First-principles data

a (110)-oriented La₅Bi₂O₁₂ surface [C2/m] (top layer half a plane of LaO₂, then 2 O) was studied in DFT-r2SCAN, where its surface energy σ equals 0.6 J/m^2.

Cl replacing O in Na₂HgO₂ [I4/mmm] was studied in r2SCAN with HSE06 band edges, where its ZPL position for hole capture by a center of charge 0 equals 1.88 eV, its Franck–Condon relaxation energy on hole trapping by the 0 charge state equals 1.05 eV, its ⟨ħω⟩ (h⁺ capture, initial q = 0) equals 27 meV, its classical hole capture barrier (q = 0) equals 0.17 eV, its emission peak energy for radiative hole capture in charge state 0 equals 0.83 eV and its FWHM at 300 K of the luminescence from hole capture by a centre of charge 0 equals 0.57 eV.